Calculated properties

| Compound | Symmetry | Functional | rms vibrational amplitude of silver along a single axis at T = 0 K [Å] | rms vibrational amplitude of manganese along a single axis at T = 0 K [Å] | rms vibrational amplitude of germanium along a single axis at T = 0 K [Å] | rms vibrational amplitude of sulfur along a single axis at T = 0 K [Å] |
|---|---|---|---|---|---|---|
| Ag4MnGe2S7 | Cc | r2SCAN | 0.058 | 0.054 | 0.043 | 0.055 |